Calculated properties

compound	symmetry	method	result
CuHgPCl	#14	r²SCAN+rVV10	crystallographic density D<sub>x</sub> 6.92 g/cm³; E<sub>hull</sub> (compound itself excluded from the hull) 137 meV/atom; cohesive energy 2.74 eV atom⁻¹
ScHfPt<sub>6</sub>	#123	r²SCAN	crystallographic density D<sub>x</sub> 18.19 g/cm³; E<sub>hull</sub> (compound itself excluded from the hull) -4 meV/atom; cohesive energy 6.71 eV atom⁻¹; density of states at the Fermi energy 0.43 per eV per atom
Sc<sub>6</sub>MnNi	#38	r²SCAN	crystallographic density D<sub>x</sub> 3.78 g/cm³; E<sub>hull</sub> (compound itself excluded from the hull) 33 meV/atom; cohesive energy 4.13 eV atom⁻¹; density of states at the Fermi energy 0.93 per eV per atom
Ge2 Sc1 W1	Cmmm	r²SCAN	crystallographic density D<sub>x</sub> 8.99 g/cm³; E<sub>hull</sub> (compound itself excluded from the hull) 48 meV/atom; cohesive energy 5.34 eV atom⁻¹; density of states at the Fermi energy 0.37 per eV per atom
Cu<sub>3</sub>HfO<sub>5</sub>	#8	r²SCAN	crystallographic density D<sub>x</sub> 7.26 g/cm³; E<sub>hull</sub> (compound itself excluded from the hull) 194 meV/atom; cohesive energy 5.17 eV atom⁻¹
YMo<sub>3</sub>N<sub>6</sub>	#193	r²SCAN	crystallographic density D<sub>x</sub> 6.01 g/cm³; cohesive energy 5.63 eV atom⁻¹; density of states at the Fermi energy 0.576 per eV per atom
Mg<sub>4</sub>HgO<sub>5</sub>	#87	r²SCAN+rVV10	crystallographic density D<sub>x</sub> 6.02 g/cm³; E<sub>hull</sub> (compound itself excluded from the hull) 136 meV/atom; cohesive energy 4.60 eV atom⁻¹
AlHTe	#5	r²SCAN+rVV10	crystallographic density D<sub>x</sub> 4.11 g/cm³; E<sub>hull</sub> (compound itself excluded from the hull) 14 meV/atom; cohesive energy 3.17 eV atom⁻¹
AlV<sub>2</sub>O<sub>4</sub>	#141	r²SCAN+U	crystallographic density D<sub>x</sub> 4.53 g/cm³; E<sub>hull</sub> (compound itself excluded from the hull) -46 meV/atom; density of states at the Fermi energy 0.11 per eV per atom
Hf<sub>2</sub>VAu	#44	r²SCAN	crystallographic density D<sub>x</sub> 13.25 g/cm³; E<sub>hull</sub> (compound itself excluded from the hull) 94 meV/atom; cohesive energy 5.46 eV atom⁻¹; density of states at the Fermi energy 0.79 per eV per atom
AlB3C3	P21/c	r²SCAN	crystallographic density D<sub>x</sub> 2.46 g/cm³; E<sub>hull</sub> (compound itself excluded from the hull) 64 meV/atom; cohesive energy 6.50 eV atom⁻¹
ScTiSbO<sub>6</sub>	#150	r²SCAN+rVV10	crystallographic density D<sub>x</sub> 5.15 g/cm³; E<sub>hull</sub> (compound itself excluded from the hull) 51 meV/atom; cohesive energy 6.05 eV atom⁻¹
NbSiO<sub>4</sub>	#5	r²SCAN+rVV10	crystallographic density D<sub>x</sub> 4.22 g/cm³; E<sub>hull</sub> (compound itself excluded from the hull) 41 meV/atom; cohesive energy 6.74 eV atom⁻¹
Fe9(OH)27·5H2O	P1	r²SCAN+U+rVV10	crystallographic density D<sub>x</sub> 2.80 g/cm³; E<sub>hull</sub> (compound itself excluded from the hull) 47 meV/atom
silicon monoselenide (SiSe)	#62	optB86b-vdW	crystallographic density D<sub>x</sub> 4.27 g/cm³; density of states at the Fermi energy 0.04 per eV per atom
MgPtMoO<sub>6</sub>	#182	r²SCAN	crystallographic density D<sub>x</sub> 6.59 g/cm³; E<sub>hull</sub> (compound itself excluded from the hull) 199 meV/atom; cohesive energy 5.01 eV atom⁻¹
VRhGa2	Imma	r²SCAN	crystallographic density D<sub>x</sub> 8.69 g/cm³; E<sub>hull</sub> (compound itself excluded from the hull) 10 meV/atom; cohesive energy 4.46 eV atom⁻¹; density of states at the Fermi energy 0.27 per eV per atom
Ca<sub>2</sub>MgO<sub>3</sub>	#194	r²SCAN	crystallographic density D<sub>x</sub> 3.47 g/cm³; E<sub>hull</sub> (compound itself excluded from the hull) 186 meV/atom; cohesive energy 5.35 eV atom⁻¹
LaHfSbO<sub>5</sub>	#10	r²SCAN+rVV10	crystallographic density D<sub>x</sub> 7.14 g/cm³; E<sub>hull</sub> (compound itself excluded from the hull) 79 meV/atom; cohesive energy 6.56 eV atom⁻¹
Ra<sub>2</sub>SiO<sub>4</sub>	#164	r²SCAN	crystallographic density D<sub>x</sub> 7.04 g/cm³; E<sub>hull</sub> (compound itself excluded from the hull) 95 meV/atom; cohesive energy 5.78 eV atom⁻¹
CuMgV<sub>2</sub>O<sub>6</sub>	#13	r²SCAN+U	crystallographic density D<sub>x</sub> 4.36 g/cm³; E<sub>hull</sub> (compound itself excluded from the hull) 8 meV/atom
Pd<sub>3</sub>Ge<sub>2</sub>O<sub>5</sub>	#8	r²SCAN	crystallographic density D<sub>x</sub> 8.10 g/cm³; E<sub>hull</sub> (compound itself excluded from the hull) 57 meV/atom; cohesive energy 4.58 eV atom⁻¹; density of states at the Fermi energy 0.32 per eV per atom
TiMnSn<sub>4</sub>	#180	r²SCAN	crystallographic density D<sub>x</sub> 7.33 g/cm³; E<sub>hull</sub> (compound itself excluded from the hull) 36 meV/atom; cohesive energy 3.60 eV atom⁻¹; density of states at the Fermi energy 0.43 per eV per atom
ScMg<sub>2</sub>Si<sub>2</sub>	#194	r²SCAN	crystallographic density D<sub>x</sub> 2.03 g/cm³; E<sub>hull</sub> (compound itself excluded from the hull) 316 meV/atom; cohesive energy 3.51 eV atom⁻¹; density of states at the Fermi energy 0.09 per eV per atom